At the r2SCAN meta-GGA level, RbBaMn4As4 in P4/mmm shows a magnetic moment of 0.0 Bohr magnetons per atom.